DFT results

- cubic Ba<sub>4</sub>O<sub>12</sub>PbSn<sub>3</sub> (No. 229), neutral Li<sub>i</sub>, 40-atom simulation cell, with respect to the elemental phases: HSE06 (remark: doubtful: it includes the strain energy of another functional's geometry) formation energy -0.07 eV
- Mg6Ga5Al (Immm), (001) surface, 19.2 Å film: r²SCAN (remark: doubtful) density of states within about 0.2 eV of the Fermi level 0.360 states/eV per atom